Calculated properties

## C-doped Pca2₁ HfO$_{2}$ with C substituting on 1.56% of the anion sublattice and compensating O vacancies on 1.56% of O sites, crossing pathway (O through the cation planes, via Pbcm), uniform ferroelectric switching in a Hf$_{32}$CO$_{62}$ supercell at zero stress
DFT (r2SCAN) results
remark: not checked against measurements
polarisation switching barrier: 201.2 meV per formula unit
ΔE(reversed − initial), same dopant site occupancy: 0.1 meV per formula unit
half the switched polarization along c: 75.1 μC/cm2

## gallium zinc oxide (amorphous, 1 Ga per 2 Zn), O atom (bonded to 1 Ga and 2 Zn; 2.62 Å from the defect) at an O vacancy holding two H (charge 0; as two H on metals; the missing O was bonded to 1 Ga and 3 Zn; nearest metals Ga at 1.7 Å, Zn at 2.2 Å, Zn at 2.4 Å, Zn at 2.5 Å and Zn at 3.3 Å)
LAK on r²SCAN geometries results
remark: such values missed their lab check; a learned potential made the glass; includes a lasting rearrangement of the glass
oxygen-17 quadrupolar coupling C_Q: 4.78 MHz

## pristine tetragonal SrTiO$_{3}$(001) with TiO$_{2}$ termination, etch step *TiCl + HCl(g) → *TiCl-Cl + H (on 1 O) (HCl splitting its H-Cl bond; once the site has reacted with 1 HCl), 1.21 nm² supercell
RPBE//r²SCAN+rVV10 results
remark: not checked against measurements
ΔE$_{ads}$ before reaction (negative if bound): -0.31 eV

## amorphous Si$_{44}$O$_{66}$ (SiOₓ, x = 1.5), reaction Si-O + NH3 → Si-NH2 + H-O of one molecule with one Si-O bond, for one 1.64 Å bond between the attacked Si (bound to 3 O, 1 Si) and the leaving O (bound to 2 Si, bond angle 141°), selected for a low-energy transition state
rev-vdW-DF2 on r²SCAN+rVV10 geometries results
remark: not checked against measurements; the glass is a bond-switching model
pre-reactive complex energy relative to the separated reactants (free molecule and empty glass): -0.49 eV

## 2H-MoTe2 (P63/mmc) with Br on 1.56% of the Te sites (4.1×10²⁰ cm⁻³), bulk layered crystal, periodic array of neutral dopants, at the undoped r2SCAN+rVV10 lattice, site symmetry 3m, no spin-orbit coupling
r²SCAN on r²SCAN+rVV10 geometries results
remark: the same calculation in HSE06 missed its lab check; another form is close in energy, and other methods may prefer it
optical effective mass for E ∥ c (pure host, rigid bands, equal electron count): 0.562 m0
optical mass tensor component normal to c for undoped host bands rigidly filled to the same electron density: 0.599 m0

## initially bare ZrN(100), after replacing 4.8 N per nm² by 3 Cl each, reaction N(surface) + 3 HCl(g) → 3 Cl(surface) + NH3(g), 0.84 nm² cell
RPBE//r²SCAN+rVV10 results
remark: not checked against measurements; a rebuilt layer, which a real surface needn't reach
cumulative average reaction energy up to this coverage, starting from zero: -2.00 eV
mean ΔE$_{rxn}$ from 2.4 nm⁻² up to this coverage: -1.01 eV

## rhombohedral BTO, substitutional tungsten impurity at the titanium site, using elemental reference phases for the atomic chemical potentials
hybrid DFT (HSE06) results
remark: a hybrid suits this metal reservoir poorly; not checked against measurements
midgap formation energy: 1.69 eV
favored charge state for the Fermi level at the gap center: 2 e
energy of formation for net charge +2 with the electron chemical potential at the VBM: -2.47 eV
energy of formation for net charge +1 with the electron chemical potential at the VBM: 0.84 eV

## Si(100)-(2×1) with two H atoms per dimer, one at each end, Cl atom (in Cl2OV; bonded to V; one of 2 alike) of the adsorbed product of the step Si-H* + VOCl3 → Si-VOCl2* + HCl, adsorbed at an areal density of 0.85/nm²
PBEsol ΔSCF on r²SCAN+rVV10 geometries results
remark: not checked against measurements; the product may have lower forms; less sure, as electrons probably drifted into a level that the hole pulls down
ΔBE(Cl 2p3/2) vs. Cl bonded to V in VOCl$_{3}$(g): -2.61 eV

## 16-formula-unit rock-salt MgO supercell with 2 Sc_Mg and 2 Li_Mg, minimum-energy configuration among those sampled, fully optimized, C2/m symmetry, a ≤ b ≤ c in pseudocubic notation
PBEsol on r²SCAN+rVV10 geometries results
remark: not checked against measurements
average BEC of Mg along a: 2.01 e
bb component of the Born effective charge tensor averaged over Mg sites: 2.00 e
mean magnesium Born dynamical charge along c: 2.00 e
average BEC of Sc along a: 3.65 e
bb component of the Born effective charge tensor averaged over Sc sites: 3.48 e
mean scandium Born dynamical charge along c: 3.48 e

## clean Co(0001), surface Co atom (bonded to 9 Co, and to Cl of the adsorbate; level with the adsorbate-free surface's top heavy atom; one of 8 alike) beside reacted WCl6 (split into Cl4W (on Co) and 2 × Cl (on Co)), adsorbed at an areal density of 1.19/nm²
r²SCAN on r²SCAN+rVV10 geometries results
remark: other products may be lower
ground-state Bader charge of Co: 0.14 e
Q$_{Bader}$ of Co (final state, incl. core-hole charge): 0.01 e
m$_{spin}$ at the Co site (ground state): 1.92 μ_B
Co local spin moment in the core-ionized state: 0.55 μ_B
initial-state ΔBE(Co 2p3/2) range across like atoms (max − min): 0.07 eV

## polar orthorhombic HfO$_{2}$ (space group Pca2_1) with 3.12% of the cations replaced by Sc and 3.12% by P, stress-free, single Hf$_{30}$ScPO$_{64}$ special quasirandom structure, lowest-barrier path found without constraints for polarization reversal in 32 formula units
r²SCAN+rVV10 results
remark: not checked against measurements
polarisation switching barrier: 46.2 meV per formula unit

## HfZrO4 (space group Pc), vacancy of O next to a vacancy of O, on the O site with 2 Hf + 1 Zr neighbours at a mean 2.11 Å and the O site with 2 Hf + 2 Zr neighbours at a mean 2.19 Å, net spin 1 μB at charge +3 and 0 μB at charge +2, in a metastable form at charge +3
DFT (r2SCAN) results
remark: one charge is never the lowest (negative U); the pair isn't bound at some charges
mass-weighted displacement ΔQ between charge states +3 and +2: 2.65 amu^½ Å
maximum ionic displacement between the +3 and +2 charge states: 0.11 Å

## α-cristobalite SiO2(101) with 4.9 single silanols per nm², band of the bend of OH bonded to Si (the highest in wavenumber of 3 such; one mode per cell) at the reacting site after the step O-H* + RuCpEt(CO)2 → O-Ru(C5H5)(CO)2* + C2H6, 1.6 nm² cell
r²SCAN+rVV10 results
remark: such values missed their lab check in r2SCAN+rVV10; the product may have lower forms
ω$_{harm}$: 1091 cm-1
harmonic wavenumber after deuteration (H → D): 818 cm-1

## 4H-silicon carbide, substitutional silver impurity at the silicon site, 4H polytype, charge 0, spin 3/2, on the hexagonal site of Si, about C3v symmetry, nucleus: C with 4 Si at 1.88 Å, 4.77 Å from the atom with the most spin, mean of 6 alike
r²SCAN on HSE06 geometries results
Voronoi spin population of the atom: 0.034 electrons

## CdTe:Na (F-43m, N_Na = 4.5×10²⁰ cm⁻³, 3.12% of Cd sites), neutral dopants in a periodic supercell, lattice constants fixed at the undoped r2SCAN+rVV10 values, without SOC
HSE06 on r²SCAN geometries results
remark: not checked against measurements
distance of the Fermi level below the top of the valence band when as many holes are added to the undoped host's rigid bands: 0.131 eV
rigid-band density of states at the Fermi level of the undoped host at the same hole concentration: 5.2e+21 per eV per cm³

## P substituting for C close to the interface of SiO$_{2}$ with the polar 4H-SiC surfaces, 1.2 Å from the SiO$_{2}$/4H-SiC(0001) interface (Si face, interface 1), on the SiC side, site bonded to 4 Si
hybrid DFT (HSE06) results
remark: one site in one model; one charge is only metastable; includes a wider rearrangement of the stack; its depth differs with its charge; this method missed its lab check
+1/-1 CTL referenced to the 4H-SiC VBM: 3.61 eV
+1/-1 transition level below the CBM of 4H-SiC: -0.47 eV
trap energy E$_{T}$ − E$_{V}$ for the +1/-1 transition, with respect to the a-SiO$_{2}$ valence band: 5.77 eV
(+1/-1) charge transition level below the CBM of amorphous SiO$_{2}$: 1.70 eV

## clean Ir(111), ordered monolayer of the carboxylic acid C13H10O2 (R-COOH → RCOO* + ½ H2, R = biphenyl-4-yl), 5.24 molecules/nm², 2 per cell
r²SCAN+rVV10 on rev-vdW-DF2 geometries results
remark: this kind of calculation missed its lab check; such changes were mostly too negative
coating-induced work function change: -2.52 eV

## unpassivated (110) face of rutile-structured TiO$_{2}$, ordered monolayer of the thiol C11H24OS (R-SH → RS* + H*, R = 11-hydroxyundecyl, H* on a surface anion)
rev-vdW-DF2 results
remark: not checked against measurements; sensitive to the slab's thickness; a small difference, which magnifies errors; at one density or more, protons moved, so the layer isn't quite the equation's product
reaction energy ΔE$_{r}$ per molecule inserted into the monolayer (from 2.61 to 3.49 molecules/nm², negative if downhill): -1.9 eV

## electron-induced dipolar dissociation of gaseous NbF$_{2}$Cl$_{3}$ into F⁻ and NbFCl$_{3}$⁺
CCSD(T)//ωB97X-D3(BJ) results
remark: not checked against measurements; some of this molecule's thresholds have a large triples correction
thermochemical threshold E$_{th}$(0 K): 9.30 eV

## gaseous TiO(OH)2, name: dihydroxooxotitanium
G0W0@ωB97X-D3(BJ)//ωB97X-D3(BJ) results
remark: not checked against measurements
binding energy of occupied level 7 counted down from the HOMO, degenerate levels counted once: 27.1 eV
binding energy of occupied level 8 counted down from the HOMO, degenerate levels counted once: 30.5 eV

## MgZnO$_{2}$ (Pmc21) with 6.25% of the Mg sites occupied by Ga (1.3×10²¹ cm⁻³), ordered-alloy model without spin-orbit coupling, periodic arrangement of neutral dopant atoms, undoped bulk r2SCAN cell dimensions
TASK on r²SCAN geometries results
remark: not checked against measurements
folding-corrected band slope dE/dk at the Fermi surface relative to the undoped band's: 0.99
Bloch spectral weight of the unfolded band at the Fermi level E$_{F}$: 91 %
Ga character of the band at the Fermi surface: 6.3 %
band weight on replaced host atom (undoped, at FS): 0.5 %

## β-gallium(III) oxide (space group C2/m), substitutional bromine impurity at the oxygen site, O site with Ga coordination number 3 and average bond distance 1.91 Å, supercell moment 1 μB for charge +2, 0 μB for charge +1
hybrid DFT (HSE06) results
remark: one charge is never the lowest (negative U); such barriers missed their lab check, and real ones can be far lower
classical electron trapping barrier from configuration-coordinate potential energy curves, defect charge +2 before capture: 0.97 eV

## interstitial Co in amorphous Na$_{2}$Si$_{2}$O$_{5}$, q = -1, midgap Fermi level, mean over the most stable site in each supercell
DFT (r2SCAN) results
remark: not checked against measurements; a learned potential made the glass
E$_{sol}$ (ref. bulk Co): 4.17 eV
formation energy with μ_Co set to the energy of an isolated Co atom: -0.45 eV

## diamond-cubic germanium (space group Fd$\bar{3}$m), substitutional cadmium dopant, charge state -2
PBEsol (partly with r²SCAN force constants) + T-matrix results
remark: not checked against measurements; the host's gap nearly or wholly closes in this functional; sensitive to a small gap between the defect's levels
f$_{res}$,min from the phonon scattering phase shifts, sharp or broad resonance: 1.5 THz

## tetragonal zirconium orthosilicate (space group I4$_{1}$/amd), complex formed by a substitutional aluminum impurity at the silicon site and a substitutional fluorine impurity at the oxygen site, lowest-energy configuration for each charge state
DFT (r2SCAN) results
remark: the supercell may bias an open shell's anisotropy; not checked against measurements
strain derivative of the defect formation energy, dE_f/dε, for biaxial tension in the (001) plane, q = -1, E$_{F}$ at the VBM: -127 meV/%
lowest slope of formation energy vs. tensile strain among defect orientations, uniaxial stress along [100], charge -1, Fermi level at the valence band maximum: -82 meV/%
strain coefficient of the formation energy (tension positive) for uniaxial loading along [100] with free lateral relaxation, most positive over orientations, charge -1, Fermi level at E$_{V}$: -39 meV/%

## bare (100)-oriented TiN surface, one impact of a neutral 50 eV Ar atom, incident at 75° from the normal, on a line that passes 1.24 Å from N at the top and 1.97 Å from Ti 0.2 Å below the top, slab at 0 K, depths below the host's highest atom, negative above it
r²SCAN molecular dynamics results
remark: one trajectory, not a mean
distance between the projectile and the closest atom at time 25.9 fs: 3.38 Å
distance between the projectile and the closest atom at time 30.1 fs: 3.14 Å
distance between the projectile and the closest atom at time 59.6 fs: 2.39 Å
distance between the projectile and the closest atom at time 70 fs: 1.91 Å
distance between the projectile and the closest atom at time 86 fs: 2.19 Å
distance between the projectile and the closest atom at time 121.9 fs: 3.41 Å

## GaAlSb2 (space group P-4m2), H on Sb's site, an ordered alloy
r²SCAN+rVV10 with HSE06 band edges results
remark: spin-orbit coupling matters here, and is left out
(0/-2) transition level above the valence band: 0.68 eV
(0/-2) transition level below the conduction band: 0.42 eV

## amorphous As2Se3, reaction As-Se + HCl → As-Cl + H-Se of one molecule with one As-Se bond, mean over 3 typical bonds
PBE0-D3(BJ) on r²SCAN+rVV10 geometries results
remark: barely checked against measurements; a learned potential made the glass; probably about 0.2 eV too low, to judge by coupled cluster on molecules; many such bonds gave no path; at some sites it includes a lasting rearrangement of the glass; at some sites a higher saddle may lie on the way
reaction barrier measured from the free molecule and the empty glass: 1.05 eV

## Ga vacancy near the pseudomorphic Al$_{0.25}$Ga$_{0.75}$N/GaN(0001) interface, d = 4.2 Å from interface 2 into GaN, (000$\bar{1}$) N-face of GaN abutting Al$_{0.25}$Ga$_{0.75}$N, NN: 4 N
hybrid DFT (HSE06) results
remark: one site in one model; this method missed its lab check
effective correlation energy U (negative for negative-U behavior), charge state -1: 0.42 eV
effective correlation energy U (negative for negative-U behavior), charge state -2: 0.42 eV

## reaction Ni(iPr-amd)2(g) + 1/2 [AlCl3]2(g) + 1/2 H2(g) → NiAl(s) + 2 CH3CH(CH3)NC(CH3)NC(CH3)CH3(g) + 3 HCl(g), iPr-amd: N,N'-diisopropylacetamidinate
ωB97M(2) with measured sublimation enthalpies and rev-vdW-DF2's formation energy of the solid results
remark: the same calculation in ωB97M-V missed its lab check
ΔH_298K for the reaction: 3.36 eV

## luzonite-type Ga$_{0.75}$Al$_{0.25}$As, substitutional nickel impurity at the aluminum site, ordered phase of the alloy
hybrid DFT (HSE06) results
remark: a charge may not be stable; this method missed its lab check
minimum stable charge q$_{min}$: -2 e

## clean Rh(111), ordered monolayer of the alkyne C10H18 (R-C≡CH → RCC* + ½ H2, R = octyl), 4.02 molecules/nm², 1 per cell
rev-vdW-DF2 results
tail gauche bond count: 0 per cell
average number of bonds to the surface: 5 per molecule
average C(molecule)–Rh(surface) bond distance: 2.10 Å